compound; symmetry; method; remark; magnetization M [μB per atom]
orthorhombic Cd2CoO4; Fddd; HSE06; -; 0.00
orthorhombic CuO3Si; Pmma; r2SCAN; -; 0.00
B2O2S; P21/c; r²SCAN+rVV10; -; 0.00
orthorhombic As3Rh4; Pnma; r2SCAN; -; 0.00
Ge2SeS; Pm; rev-vdW-DF2; -; 0.00
monoclinic CuO4Sc2; P2/c; r2SCAN; the magnetic order is undecided; 0.00
hexagonal S5Sc2Zr3; P-6m2; r²SCAN+rVV10; -; 0.00
Hg2Ru2O7; Fd-3m; r²SCAN+rVV10; -; 0.00